First-principles data

compound & space group & system & method & remark & result \\
\hline
ordered Mg0.5Hg0.5Se & P-4m2 & +2.4% biaxial strain in the (001) plane & r²SCAN+SOC & - & strain energy 4.056 meV atom⁻¹; mean biaxial stress (tension positive) 0.969 GPa \\
ordered Ge0.5Si0.5O2 & I4_1md & +2% uniaxial strain along [110], other dimensions held & DFT-PBEsol & - & strain energy 3.522 meV atom⁻¹; axial stress under uniaxial loading (tensile positive) 6.424 GPa \\
1T-HfSe2 & P-3m1 & +0.75% biaxial strain in the (0001) plane & rev-vdW-DF2 & - & strain energy 0.814 meV atom⁻¹; mean biaxial stress (tension positive) 0.992 GPa \\
15R-ZnS & - & +3% biaxial strain in the (0001) plane & r²SCAN+D4 & - & strain energy 16.85 meV atom⁻¹; mean biaxial stress (tension positive) 4.460 GPa \\
post-perovskite CaSnO3 & - & +2% uniaxial strain along [100] & rigid-ion Morse (force field) & - & strain energy 4.521 meV atom⁻¹; axial stress under uniaxial loading (tensile positive) 5.910 GPa \\
ordered Si0.5Sn0.5 & Fmmm & +1.6% biaxial strain in the (010) plane, other dimensions held & DFT-r2SCAN & - & strain energy 6.274 meV atom⁻¹; mean biaxial stress (tension positive) 2.138 GPa \\
Ca2V2O7 (calcium vanadium oxide) & P-1 & +2% biaxial strain in the (001) plane & DFT-r2SCAN & - & strain energy 5.537 meV atom⁻¹; mean biaxial stress (tension positive) 3.282 GPa \\
L12 VPd3 & - & +1.5% uniaxial strain along [111] & PET-OMat-S (machine-learned potential) & not the ground state & strain energy 2.770 meV atom⁻¹; axial stress under uniaxial loading (tensile positive) 3.940 GPa \\
CsLi2BiBr6 (cesium lithium bismuth bromide) & R-3 & +1% biaxial strain in the (10-10) plane & SevenNet-0 (machine-learned potential) & - & strain energy 0.398 meV atom⁻¹; mean biaxial stress (tension positive) 0.166 GPa \\
GeSb4Se7 & P-3m1 & +3% shear strain between [1-100] and [0001] & optPBE-vdW & - & strain energy 1.520 meV atom⁻¹; shear stress σ_s 0.604 GPa \\
AgCuAl2O4 (silver copper aluminum oxide) & P-6m2 & -1.2% biaxial strain in the (0001) plane & MACE-MPA-0 (machine-learned potential) & - & strain energy 3.505 meV atom⁻¹; mean biaxial stress (tension positive) -4.416 GPa \\
InGa2Al3As6 (indium gallium aluminum arsenide) & P3m1 & +4.5% biaxial strain in the (0001) plane, other dimensions held & DFT-PBEsol & - & strain energy 44.74 meV atom⁻¹; mean biaxial stress (tension positive) 6.091 GPa \\
PtNiCuAl3 & P3m1 & -2.4% uniaxial strain along [1-100] & DFT-PBEsol & doubtful & strain energy 3.349 meV atom⁻¹ \\
Ruddlesden-Popper Sr2TiO4 & - & +4.5% shear strain between [100] and [001] & DFT-PBEsol & - & strain energy 5.946 meV atom⁻¹; shear stress σ_s 3.160 GPa \\
AlPS4 & I-4 & -3% biaxial strain in the (001) plane, other dimensions held & PET-OMAD-S (machine-learned potential) & - & strain energy 6.308 meV atom⁻¹; mean biaxial stress (tension positive) -1.569 GPa \\
3R-WSe2 & - & +1% biaxial strain in the (0001) plane, other dimensions held & vdW-DF2 & - & strain energy 2.535 meV atom⁻¹; mean biaxial stress (tension positive) 1.746 GPa \\
N & C2/c & -1% uniaxial strain along [001] & rev-vdW-DF2 & - & strain energy 0.036 meV atom⁻¹; axial stress under uniaxial loading (tensile positive) -0.010 GPa \\
Ba2V2Se2OF2 & I4/mmm & -0.75% uniaxial strain along [100] & SevenNet-0 (machine-learned potential) & not the ground state & strain energy 0.243 meV atom⁻¹; axial stress under uniaxial loading (tensile positive) -0.505 GPa \\
SnSb2Te4 & R-3m & -1% uniaxial strain along [1-100] & r²SCAN+rVV10 & - & strain energy 0.587 meV atom⁻¹; axial stress under uniaxial loading (tensile positive) -0.560 GPa \\
CdZn2SSe2 & Cm & +3% uniaxial strain along [100] & Stillinger-Weber (force field) & - & strain energy 6.145 meV atom⁻¹; axial stress under uniaxial loading (tensile positive) 2.892 GPa \\
FeNi4 & Immm & +3% biaxial strain in the (100) plane & EAM (force field) & - & strain energy 24.07 meV atom⁻¹; mean biaxial stress (tension positive) 11.05 GPa \\
BeCdO2 (beryllium cadmium oxide) & I-42d & +2% uniaxial strain along [100], other dimensions held & MACE-MPA-0 (machine-learned potential) & - & strain energy 3.035 meV atom⁻¹; axial stress under uniaxial loading (tensile positive) 4.473 GPa \\
ordered TiPdGe0.5Si0.5 & R3m & +2.4% biaxial strain in the (0001) plane & PET-OMat-S (machine-learned potential) & - & strain energy 15.89 meV atom⁻¹; mean biaxial stress (tension positive) 5.820 GPa \\
In2CdF4 & I4/mmm & +1.2% biaxial strain in the (001) plane & rVV10 & - & strain energy 1.463 meV atom⁻¹; mean biaxial stress (tension positive) 1.108 GPa \\